{"compound": "HfO2(001) (monoclinic, fluorinated, bridging F: 7.6 nm⁻²)", "system": "surface Hf atom (bonded to 4 O and 2 F, and to O of the adsorbate; 1.1 Å below the adsorbate-free surface's top heavy atom) beside intact adsorbed CO2, adsorbed at a surface density of 0.95 × 10¹⁴ per cm²", "method": "PBEsol ΔSCF on r2SCAN+rVV10 geometries", "remark": "its lab check passed, but had no case like this; one of several forms of this termination; the surface is metastable, as it has a lower form; less sure for a transition metal in a compound", "core-level Hf 4f7/2 binding-energy shift (relative to the substrate's own line) [eV]": 0.24}